{"compound": "rhombohedral AuFe", "space_group": "No. 166", "method": "PBEsol", "ΔEf [eV/atom]": 0.3}
{"compound": "CdI2-type CoO2", "method": "LDA+U", "net magnetic moment μ [μ_B/atom]": 0.3}
{"compound": "monoclinic HfTi2ZrN4", "space_group": "No. 10", "method": "PET-OMat-S (machine-learned potential)", "Hill shear modulus [GPa]": 141.9, "VRH Young's modulus [GPa]": 358.1, "νH": 0.261, "polycrystalline longitudinal sound velocity [km/s]": 7.367, "speed of sound (shear waves, polycrystal) [km/s]": 4.188, "Debye characteristic temperature from elastic data [K]": 626.9}
{"compound": "In4TeSeS2", "system": "isolated sheet, uniaxially strained in-plane by +2%, normal to a shortest lattice vector", "method": "r2SCAN", "directional harmonic mean hole mass ⟨1/mh*⟩⁻¹ [m₀]": 0.287, "E_strained − E_unstrained [meV atom⁻¹]": 2.220, "2D uniaxial stress σ (positive in tension) [N/m]": 1.026}
{"compound": "pyrochroite H2MnO2", "space_group": "No. 164", "method": "rev-vdW-DF2", "remark": "not the ground state", "ΔEf [eV/atom]": -1.2, "lab value": "formation enthalpy -695 kJ/mol (298 K)"}
{"compound": "HfSe2", "system": "sheet", "method": "HSE06", "E_vac − E_VBM [eV]": 5.9}
{"compound": "α-SnO", "space_group": "P4/nmm", "system": "+1.5% biaxial strain in the (001) plane, other dimensions held", "method": "PBE+D3(BJ)", "mean distance to the closest neighbouring atom [Å]": 2.259, "shortest center-to-vertex distance in the O coordination polyhedron [Å]": 2.259, "longest center-to-vertex distance in the O coordination polyhedron [Å]": 2.259}
{"compound": "CuPt-ordered InGaP2", "space_group": "No. 160", "method": "GFN1-xTB (tight binding)", "min. optical phonon freq. at Γ (imag. as negative) [cm^-1]": 53.82}